Computed values

formula & case & theory & remark & initial-state Ga 1s binding-energy shift (relative to its element's mean in the defect-free film) [eV] & initial-state Ga 1s binding-energy shift (relative to the same atom without the defect) [eV] \\
\hline
amorphous Ga-Zn oxide (Ga:Zn = 2:1) & Ga atom (bonded to 4 O; 3.65 Å from the defect) at an O vacancy (charge 0; the missing O was bonded to 2 Ga and 2 Zn; nearest metals Zn at 2.1 Å, Ga at 2.2 Å, Ga at 2.2 Å, Zn at 2.3 Å and Ga at 3.5 Å) & r2SCAN & not checked against measurements; a learned potential made the glass; with the core hole its sign may differ & 0.06 & 0.04 \\
amorphous Ga2O3 & Ga atom (with a share of the trapped electrons; neighbours O at 1.89, 1.98 and 2.02 Å; nearest metal Ga at 2.52 Å; 1.69 Å from the defect) at an O vacancy (charge 0; the missing O was bonded to 3 Ga; nearest metals Ga at 1.4 Å, Ga at 1.7 Å, Ga at 2.3 Å, Ga at 3.3 Å and Ga at 3.4 Å) & r2SCAN & not checked against measurements; a learned potential made the glass; includes a lasting rearrangement of the glass; with the core hole its sign may differ & -0.20 & -0.46 \\
amorphous mixed oxide of indium, gallium and zinc in the atomic proportions 1:4:1 & Ga atom (bonded to 4 O; to 5 O without the defect; 2.45 Å from the defect) at an O vacancy holding two H (charge 0; as two H on metals; the missing O was bonded to 2 Ga and 1 Zn; nearest metals Ga at 1.8 Å, Ga at 2.4 Å, Zn at 2.6 Å, Ga at 3.0 Å and Ga at 3.6 Å) & r2SCAN & not checked against measurements; a learned potential made the glass; includes a lasting rearrangement of the glass; with the core hole its sign may differ & 0.46 & 0.33 \\
amorphous ternary oxide containing gallium and zinc in a mole ratio of 5 to 1 & Ga atom (with a share of the trapped electrons; neighbours O at 1.88, 1.91 and 1.94 Å; nearest metal Ga at 2.76 Å; 1.49 Å from the defect) at an O vacancy with one H 2.4 Å away (charge -1; as H on metal; the missing O was bonded to 3 Ga; the metals nearest to the vacant site are Ga at 1.5 Å, Ga at 1.7 Å, Ga at 2.1 Å, Ga at 3.1 Å and Zn at 3.4 Å) & r2SCAN & not checked against measurements; a learned potential made the glass; metals trap two of the electrons; without the cell's charged background, about 0.2 eV higher per unit of positive charge; with the core hole its sign may differ & -0.45 & -0.01 \\